Simulation summary

monoclinic Sn5Ge4Si3 in Cm / PET-OMat-S (machine-learned potential) / Debye characteristic temperature from elastic data 268.3 K
hexagonal GaZr4C2S in P-6m2 / hybrid DFT (HSE06) / DOS within ~0.2 eV of EF 0.196 states/eV per atom
rhombohedral ScCdAsS in R3m / SevenNet-l3i5 (machine-learned potential) / volume per atom 27.9 Å³ per atom
hexagonal Hf2TiB6 in P6/mmm, on the lattice of ScHf2B6 / PBEsol+DMFT / max. long-lived d moment (PM state) 0.069 μB / largest instantaneous d-shell magnetic moment 1.544 μB / quasiparticle mass enhancement 1/Z 1.052
Ti4RhPd in P4/mmm / DFT (r2SCAN) / out-of-plane (c-axis) ρλ product 23.96 10⁻¹⁶ Ω m²
tetragonal PtMg2BaSi in I4mm / DFT (PBEsol) / bulk elastic modulus 59 GPa
tetragonal AlSc3N4 in I4/mmm, -1% biaxial strain in the (001) plane / mBEEF / calculated bandgap 0.92 eV
trigonal GaIn5P6 in P3m1 / PET-MAD-S 1.6 (machine-learned potential) / wavenumber of the lowest-lying optical phonon at the Brillouin zone centre (negative if imaginary) 35.34 cm⁻¹ / average lattice thermal conductivity at 300 K 38.12 W m⁻¹ K⁻¹ / 300 K lattice thermal conductivity (LTC) transverse to the c axis 40.75 W m⁻¹ K⁻¹ / c-axis component of the lattice thermal conductivity tensor at 300 K 32.87 W m⁻¹ K⁻¹ / average lattice thermal conductivity of the isotopically pure crystal at 300 K 38.48 W m⁻¹ K⁻¹
monoclinic SnSrBa2Se3S in Pm / DFT (PBEsol) (remark: doubtful) / reciprocal of the direction-averaged inverse hole effective mass 0.485 m_e
triclinic Zr3HfSb2 in P1 / optPBE-vdW / formation enthalpy -0.56 eV/atom
tetragonal Al3Fe2Mn in P4/mmm, at 4 GPa / DFT (PBEsol) / volumetric strain -2.150 %
rhombohedral Sb3Se2 in R-3m / r2SCAN+SOC / DOS within ~0.2 eV of EF 0.595 states/eV per atom